First-principles data

harmonic transition-state theory on optB88-vdW//rev-vdW-DF2 gives the elementary step HCOOH* → HCOO* + H* on EtCp-covered Rh(111) (1.9 EtCp nm⁻²) (cell cross-section 1.57 nm^2) (remark: the same calculation in rev-vdW-DF2 missed its lab check on clean surfaces' barriers) a log10(k1/s⁻¹), forward step, T = 200 °C of 13.0, a log10(k1/s⁻¹), forward step, T = 300 °C of 13.0, a log10(k1/s⁻¹), forward step, T = 400 °C of 13.1 and a common logarithm of the rate constant of the back reaction in s⁻¹ per site, at 300 °C and unit coverages of 6.4.
harmonic transition-state theory on RPBE//rev-vdW-DF2 predicts that the reaction H2O* + O* → 2 OH* on Al/Rh-terminated RhAl(110) precovered with 8.9 O per nm² (cell cross-section 1.01 nm^2) (remark: the surface itself rearranges; the layer rearranges into a higher form than its reference, and a lower one may exist; may include a further rebuilding of the surface) has a log₁₀(k1/s⁻¹), forward step, per site with θ = 1 for each adsorbed reactant, T = 200 °C of 11.7, a log₁₀(k1/s⁻¹), forward step, per site with θ = 1 for each adsorbed reactant, T = 300 °C of 11.9, a log₁₀(k1/s⁻¹), forward step, per site with θ = 1 for each adsorbed reactant, T = 400 °C of 12.1 and a common logarithm of the rate constant of the back reaction in s⁻¹ per site, at 300 °C and unit coverages of 3.6.
harmonic transition-state theory on RPBE//rev-vdW-DF2 gives the reaction CH3CH2CH3* → CH3CH2CH2* + H* on Al-terminated NiAl(100) (remark: the reactant is unbound in this method, so this means little) a log10(k1/s⁻¹), forward step, T = 200 °C of 1.2, a log10(k1/s⁻¹), forward step, T = 300 °C of 3.0 and a log10(k1/s⁻¹), forward step, T = 400 °C of 4.3.
harmonic transition-state theory on rev-vdW-DF2 gives H₂O₂* → OOH* + H* on Ir(111) at a MeCp precoverage of 1.9 nm⁻² (cell cross-section 1.61 nm^2) (remark: this method missed its lab check on clean surfaces' barriers) a log10(k1/s⁻¹), forward step, T = 200 °C of 9.9, a log10(k1/s⁻¹), forward step, T = 300 °C of 10.4 and a log10(k1/s⁻¹), forward step, T = 400 °C of 10.7.
harmonic transition-state theory on r²SCAN+rVV10//rev-vdW-DF2 gives CH₃CCHC(CH₃)O* → CH₃CCHCCH₃* + O* on θ-CuAl₂(101) (Al/Cu-terminated) (remark: the same calculation in rev-vdW-DF2 missed its lab check on barriers; the surface itself rearranges) a log10(k1/s⁻¹), forward step, T = 200 °C of 5.9, a log10(k1/s⁻¹), forward step, T = 300 °C of 7.3, a log10(k1/s⁻¹), forward step, T = 400 °C of 8.3 and a common logarithm of the rate constant of the back reaction in s⁻¹ per site, at 300 °C and unit coverages of -1.5.
harmonic transition-state theory on r²SCAN+rVV10//rev-vdW-DF2 predicts that the surface reaction SiH₄* → SiH₃* + H* over Mo(110) in the presence of 1.7 adsorbed acac groups per nm² (1.75 nm² cell, acac: acetylacetonate) (remark: the same calculation in rev-vdW-DF2 missed its lab check on clean surfaces' barriers; the layer rearranges into a higher form than its reference, and a lower one may exist; an adsorbed state may be short-lived; it may split as it lands; the search may have missed a lower arrangement of the layer; no saddle, as the path falls straight to the products) has a log10(k1/s⁻¹), forward step, T = 200 °C of 11.8, a log10(k1/s⁻¹), forward step, T = 300 °C of 11.9 and a log10(k1/s⁻¹), forward step, T = 400 °C of 12.0.
harmonic transition-state theory on rev-vdW-DF2 predicts that the reaction Mo(N(CH3)2)* + H* → Mo* + HN(CH3)2* on Mo/Si-terminated tetragonal MoSi2(110) (remark: this method missed its lab check on barriers; the saddle is only one stage's, and another may be higher; DFT didn't follow the whole path) has a log₁₀(k1/s⁻¹), forward step, per site with θ = 1 for each adsorbed reactant, T = 200 °C of 1.2, a log₁₀(k1/s⁻¹), forward step, per site with θ = 1 for each adsorbed reactant, T = 300 °C of 3.1, a log₁₀(k1/s⁻¹), forward step, per site with θ = 1 for each adsorbed reactant, T = 400 °C of 4.5 and a common logarithm of the rate constant of the back reaction in s⁻¹ per site, at 300 °C and unit coverages of 8.5.
harmonic transition-state theory on r²SCAN+rVV10//rev-vdW-DF2 predicts that Ni(tmeda)Cl₂* + AlH₂* -> Ni(tmeda)Cl* + AlH₂Cl* on the Al-terminated (101̄1) surface of Ni₂Al₃ (tmeda: tetramethylethylenediamine) (remark: the same calculation in rev-vdW-DF2 missed its lab check on barriers; a lower path, on which other bonds change too, may exist) has a log₁₀(k1/s⁻¹), forward step, per site with θ = 1 for each adsorbed reactant, T = 200 °C of 5.5, a log₁₀(k1/s⁻¹), forward step, per site with θ = 1 for each adsorbed reactant, T = 300 °C of 6.8, a log₁₀(k1/s⁻¹), forward step, per site with θ = 1 for each adsorbed reactant, T = 400 °C of 7.8 and a common logarithm of the rate constant of the back reaction in s⁻¹ per site, at 300 °C and unit coverages of 2.8.
harmonic transition-state theory on optB88-vdW//rev-vdW-DF2 gives the reaction Ti(N(CH3)2)2Cl2* + SiH3* → Ti(N(CH3)2)2Cl* + SiH3Cl* on Si-terminated C49-TiSi2(021) (axes a < c < b) (remark: the same calculation in rev-vdW-DF2 missed its lab check on barriers) a log₁₀(k1/s⁻¹), forward step, per site with θ = 1 for each adsorbed reactant, T = 200 °C of 1.4, a log₁₀(k1/s⁻¹), forward step, per site with θ = 1 for each adsorbed reactant, T = 300 °C of 3.3, a log₁₀(k1/s⁻¹), forward step, per site with θ = 1 for each adsorbed reactant, T = 400 °C of 4.7 and a common logarithm of the rate constant of the back reaction in s⁻¹ per site, at 300 °C and unit coverages of 10.4.
harmonic transition-state theory on rev-vdW-DF2 predicts that the reaction of adsorbed HI with adsorbed F to give adsorbed HF and adsorbed I on Ru(0001) pre-covered with 11.8 F atoms per nm² (cell cross-section 1.02 nm^2) (remark: this method missed its lab check on clean surfaces' barriers; the barrier may be far too high, as the top wasn't joined to the reactant; a lower path, on which other bonds change too, may exist; no saddle, as the path falls straight to the products) has a log₁₀(k1/s⁻¹), forward step, per site with θ = 1 for each adsorbed reactant, T = 200 °C of 8.1, a log₁₀(k1/s⁻¹), forward step, per site with θ = 1 for each adsorbed reactant, T = 300 °C of 8.8 and a log₁₀(k1/s⁻¹), forward step, per site with θ = 1 for each adsorbed reactant, T = 400 °C of 9.3.
harmonic transition-state theory on rev-vdW-DF2 predicts that the reaction CO* → C* + O* on Si-terminated HfSi(210) (axes b < c < a) (remark: this method missed its lab check on barriers; the surface itself rearranges) has a log10(k1/s⁻¹), forward step, T = 200 °C of -2.4, a log10(k1/s⁻¹), forward step, T = 300 °C of 0.3, a log10(k1/s⁻¹), forward step, T = 400 °C of 2.1, a common logarithm of the rate constant of the back reaction in s⁻¹ per site, at 300 °C and unit coverages of -8.4 and a log10 of the reaction probability per incident gas molecule at 300 °C of -4.0.
harmonic transition-state theory on rev-vdW-DF2 predicts that the reaction CH3C(CH3)N* → CH3C(CH2)N* + H* on Ni/Si-terminated NiSi(010) (axes b < a < c) (remark: this method missed its lab check on barriers) has a log10(k1/s⁻¹), forward step, T = 200 °C of 5.1, a log10(k1/s⁻¹), forward step, T = 300 °C of 6.3, a log10(k1/s⁻¹), forward step, T = 400 °C of 7.1 and a common logarithm of the rate constant of the back reaction in s⁻¹ per site, at 300 °C and unit coverages of 5.8.
harmonic transition-state theory on r²SCAN+rVV10//rev-vdW-DF2 predicts that CH₃Br* → CH₃* + Br* on D0₂₃-ZrAl₃(110), Al-terminated (remark: the same calculation in rev-vdW-DF2 missed its lab check on barriers) has a log10(k1/s⁻¹), forward step, T = 200 °C of 12.4, a log10(k1/s⁻¹), forward step, T = 300 °C of 12.6, a log10(k1/s⁻¹), forward step, T = 400 °C of 12.7, a common logarithm of the rate constant of the back reaction in s⁻¹ per site, at 300 °C and unit coverages of -6.1 and a log10 of the reaction probability per incident gas molecule at 300 °C of 0.0.
harmonic transition-state theory on optB88-vdW//rev-vdW-DF2 predicts that cleavage of Si₃H₈* into SiH₃SiH₂SiH₂* and H* on CsCl-structured RuSi(110) with Ru/Si termination and 7.2 preadsorbed Cl per nm² (cell cross-section 0.97 nm^2) (remark: the same calculation in rev-vdW-DF2 missed its lab check on clean surfaces' barriers; the surface itself rearranges; the layer rearranges into a higher form than its reference, and a lower one may exist; it may split as it lands; the barrier may be too high, as the path starts above the reactants' lowest state; the saddle has no imaginary mode on a rigid slab; the saddle is mainly another motion than the bond's breaking) has a log10(k1/s⁻¹), forward step, T = 200 °C of 0.9, a log10(k1/s⁻¹), forward step, T = 300 °C of 3.0 and a log10(k1/s⁻¹), forward step, T = 400 °C of 4.5.